the reaction cyclo[C(CH2CH3)CH2CHCHCHCH]* → PhEt* + H* on Ru(0001), PhEt: ethylbenzene by rev-vdW-DF2 (remark: not checked against measurements) => reaction energy with each species adsorbed separately -0.67 eV